Task: estimate the r2SCAN meta-GGA result for orthorhombic Ce2Pd9Sb3 (Cmcm, no. 63).
Answer: bulk elastic modulus 127 GPa

Task: estimate the r2SCAN+rVV10 result for monticellite (CaMgSiO4) (Pnma).
Answer: bulk elastic modulus 114 GPa
As measured, CaMgSiO4 (Pnma) has a bulk modulus of 113 GPa (olivine, single crystal, 300 K, isothermal, K' fixed at 4, natural sample with minor Fe, high-pressure X-ray diffraction).